compound  symmetry  functional  remark  mixing energy relative to In₄AlP₂As₃ and Ga₄AlP₂As₃ in the Cm structure [meV/atom]
In₂Ga₂AlP₂As₃  Cm  PBE0  doubtful: it includes the strain energy of another functional's geometry  12.16
In₃GaAlP₂As₃  Cm  DFT (LDA)  doubtful: it includes the strain energy of another functional's geometry  5.592